formula; symmetry; theory; remark; room-temperature resistivity [micro-ohm cm]
tetragonal TaNbRu6; P4/mmm; DFT-r2SCAN; -; 14
NiZn3; I4/mmm; DFT-r2SCAN; -; 9
Sc3CoAl3Ga2; P-62m; DFT-PBEsol; -; 31
hexagonal MoNi2Al; P63/mmc; DFT-PBEsol; doubtful; 127